Calculated properties

compound & space group & case & theory & remark & result & experiment \\
\hline
rock-salt CsBr & Fm$\bar{3}$m, No. 225 & - & PBE & - & mean electronic relative permittivity 2.506; long-wavelength refractive index (mean over directions) 1.583; birefringence (extraordinary less ordinary index) 0.000 & CsBr (Pm-3m): electronic permittivity = 2.78, refractive index = 1.667 (at 5000 nm) \\
A-type Y2O3 & P-3m1 & - & PBE & - & mean electronic relative permittivity 4.426 & Y2O3 (Ia-3): electronic permittivity = 3.64 \\
LaYO3 & P-3m1 & 2 + 2 superlattice & PBE & - & mean electronic relative permittivity 4.635 & - \\
MoSSe & P$\bar{6}$m2, No. 187 & - & PBE+D3(BJ) & doubtful & mean electronic relative permittivity 13.82; long-wavelength refractive index (mean over directions) 3.718 & - \\
hexagonal La2O3 & P-3m1 & - & PBEsol & - & mean electronic relative permittivity 4.806 & electronic permittivity = 4 (from refractive index squared) \\